At the DFT-PBEsol level, TiRuCoNi in F-43m, cubic shows a lattice parameter along the a axis of 5.841 Å, a ρ_calc of 8.883 g/cm^3 and a mean nearest-neighbour distance of 2.529 Å.
According to PBE+D3(BJ), AlB3N4 in Pmm2, orthorhombic (at 4.5 GPa) (remark: doubtful) has a hole eff. mass (directional harmonic avg.) of 1.116 m0.